Simulation summary

With DFT (r2SCAN), we obtain for Cr5MoGe2 (No. 115) a formation enthalpy of 0.08 eV per atom.
Calculations on Cs2PbCl2Br2 (100) (No. 139) (film thickness 11.2 Å) with hybrid DFT (HSE06) yield a computed smallest valence-to-conduction band gap at the same k-point of 3.949 eV.
Calculations on Ta substituting for Cu in TiCu2Al (Fm-3m) (1 in 16) with PET-MAD-S 1.6 (machine-learned potential) yield a substitution energy of 1.28 eV.
Calculations on the (100) surface of SrO3 (Aea2) (11.7 Å film) with mBEEF (remark: doubtful: it includes the strain energy of another functional's geometry) yield a γ_surf of 0.53 J/m^2.
With GAM, we obtain for Zn at the Al position (ZnAl) in Ca2AlO4 (No. 139) (on 1 of 5 sublattice sites) a D(E) averaged from about 0.4 eV below to about 0.4 eV above EF of 0.603 states/eV per atom.
With BLYP, we obtain for LaPdGeP (No. 129) a D(E) averaged from about 0.4 eV below to about 0.4 eV above EF of 0.496 states/eV per atom.
With MACE-MPA-0+D3(BJ) (machine-learned potential), we obtain for a neutral Ga-on-In antisite (site 1 of 4) in In4Ga4Se7Te (Pm) (32-atom cell, from the pure elements) a formation energy of -0.19 eV.
Calculations on the (10-10) surface of NiAs-type AlP (P63/mmc) (9.3 Å film) with hybrid DFT (HSE06) yield a computed electronic band gap of 0.00 eV. In the lab, bulk AlP (F-43m) shows a band gap of 2.45 eV (300 K, indirect).